Calculated properties

We ran DFT (r2SCAN) on Cs35Au36 (P-6m2) and found that its Au d-band centre (occupied states only) is -4.25 eV.